According to DFT-r2SCAN, a slab cut parallel to the (10-10) plane of Sc$_2$Co$_3$Al (about 9 Å thick (on the ordered crystal's own axes)) has a near-Fermi-level density of states (DOS, window half-width ≈ 0.2 eV) of 0.745 states/eV per atom, a spin polarization P close to the Fermi level of -23.54 % and a maximum site-projected spin moment of 1.738 μ_B.

According to DFT-HSE06, the (100) surface of Fe$_3$Ir$_8$ in C2/m, no. 12 (4.1 Å film) has a near-Fermi-level density of states (DOS, window half-width ≈ 0.2 eV) of 0.504 states/eV per atom, a spin polarization P close to the Fermi level of -11.47 % and a maximum site-projected spin moment of 3.583 μ_B.